DFT results

## beta-bismuth tetratitanate
HSE results
calculated E$_{g}$^dir: 3.99 eV
calculated E$_{gap}$ with SO coupling: 3.37 eV
experiment: Bi2Ti4O11 (monoclinic, C2/c): optical gap 3.24 eV (powder, UV-Vis diffuse reflectance)

## TmRu$_{3}$B$_{2}$ (P6/mmm), (10-10) facet
RPBE results
remark: on the TmRu side of (10−10), next to Ru and Tm
RPBE energy barrier for N$_{2}$ dissociation from the molecularly adsorbed state: 1.32 eV
dissociative adsorption barrier of gas-phase N$_{2}$ (RPBE): 0.21 eV
RPBE dissociative adsorption energy of N$_{2}$ (adjacent fragments): -0.98 eV
E$_{TS}$ for N$_{2}$ dissociation in RPBE: 0.209 eV

## Dy2RuCd2 (I4/mmm)
r²SCAN results
theoretical density: 9.65 g/cm3
energy relative to competing phases: 10 meV per atom
density of states at the Fermi level: 0.43 per eV per atom

## In$_{9}$As$_{8}$N (P1)
r²SCAN results
minimum anti-site pair energy: 2.25 eV

## paramelaconite (Cu$_{4}$O$_{3}$)
GGA-PBEsol results
net magnetization: 0.00 μB per atom

## AgI (F-43m)
r²SCAN results
ΔE$_{f}$: -0.31 eV per atom
experiment: formation enthalpy -14.91 kcal/mol (zinc blende (γ))

## CaGeN2 (I-42d)
r²SCAN results
volume: 13.1 A^3/atom

## BaAu2SiSe4 (I222)
r²SCAN+rVV10 results
ΔE$_{f}$: -0.84 eV per atom

## CuAu-ordered InGaSb$_{2}$, start: HSE06
G0W0@HSE06 results
lowest direct HSE06+G0W0 bandgap: 0.49 eV
E$_{g}$^dir − E$_{g}$ (HSE06+G0W0): 0.00 eV
experiment: Ga0.5In0.5Sb (alloy, F-43m): band gap 0.43 eV

## BaSrLa$_{8}$Si$_{6}$O$_{26}$ (P3)
r²SCAN results
net magnetization: 0.00 μB per atom

## PbLa$_{2}$Te$_{4}$ (I-42d)
r²SCAN+rVV10 results
bulk modulus B: 50 GPa

## SnN2 (Pa-3)
HSE results
calculated E$_{g}$^dir: 2.59 eV
calculated E$_{gap}$ with SO coupling: 2.33 eV